Ga on As's site next to Si on As's site in zinc-blende GaAs (F-43m) (charge 0, spin 1/2, about C1 symmetry, nucleus: As with 4 Ga at 2.45 to 2.47 Å, 4.01 Å from the atom with the most spin) was studied in r2SCAN on HSE06 geometries (remark: sensitive to the k-mesh), where its CQ(⁷⁵As) equals -27.7 MHz and its integrated spin magnetization in the atom's Voronoi volume equals 0.062 electrons.